Ca₂AuZnSn₂ (P6̄m2, No. 187); DFT-r2SCAN; occupation n_5p per Sn atom: 3.9; band center ε_5p − EF of occupied Sn states: -2.14 eV
Sr5AgAu2 (I4/mcm); DFT-r2SCAN; dNN(Au–Au): 2.97 Å; Sr–Au nearest-neighbor distance: 3.28 Å; Sr–Ag nearest-neighbor distance: 3.56 Å
BaSrPd₄Si₂ (P6̄m2, No. 187); DFT-r2SCAN; (ρλ)_max (worst transport axis): 229 ×10⁻¹⁶ Ω m²
RbPrCr2O8 (P-3m1); DFT-HSE06 (remark: 4f levels left out); theoretical Eg^dir: 4.10 eV
Ga₂GeSe₆ (C2/c, No. 15); r2SCAN+rVV10; electron effective mass: 1.20 m_e
Nb₅W₄Mo (P4/mmm, No. 123); DFT-r2SCAN; reflectance at 450 nm: 54 %; reflectance at 550 nm: 53 %; reflectance at 633 nm: 58 %; reflectance at 650 nm: 60 %
Y₃RhIn₅ (P6̄2m, No. 189); DFT-r2SCAN; L*: 76; a* (CIELAB colour): 4; colour coordinate b*: -1; C*: 4
YNi₃Zn₂ (Cmmm, No. 65); DFT-r2SCAN; energy width ΔE of the hyperbolic window: 0.00 eV; avg. Im ε_inter for λ from 800 to 2500 nm: 42
FeCoPt₂ (P4/mmm, No. 123); DFT-r2SCAN; shear modulus μ: 95.8 GPa; Young's modulus E: 251 GPa; Poisson's ratio: 0.31; density: 15.4 g/cm^3; bulk modulus: 223 GPa; universal anisotropy: 1.3
Ti₃PdZn₂ (P4mm, No. 99); DFT-r2SCAN; shear modulus μ: 61.2 GPa; Young's modulus E: 160 GPa; Poisson's ratio: 0.31; density: 6.83 g/cm^3; bulk modulus: 137 GPa; universal anisotropy: 2.4
LiFeV(P₂O₇)₂ (P1, No. 1); r2SCAN+U; mean atomic volume: 12.2 Å^3/atom
Sc₃CuGa₂ (P3̄m1, No. 164); DFT-r2SCAN; real dielectric function ε1(633 nm): 2.9; ε2 at 633 nm: 21